Calculated properties

We ran r2SCAN on amorphous 62ZrO<sub>2</sub>·20HfO<sub>2</sub>·18SiO<sub>2</sub> (remark: a learned potential made the glass) and found that its static dielectric constant is 19.9. When amorphous Al65La35 oxide is calculated with r2SCAN (remark: a learned potential made the glass), the static dielectric constant is 15.9. When amorphous AlO<sub>0.913</sub>N<sub>0.391</sub> is calculated with r2SCAN (remark: a learned potential made the glass), the static dielectric constant is 8.95. We ran r2SCAN on amorphous 40.8ZrO<sub>2</sub>·36.6HfO<sub>2</sub>·17.8TiO<sub>2</sub>·4.7La<sub>2</sub>O<sub>3</sub> (remark: a learned potential made the glass) and found that its static dielectric constant is 22.5.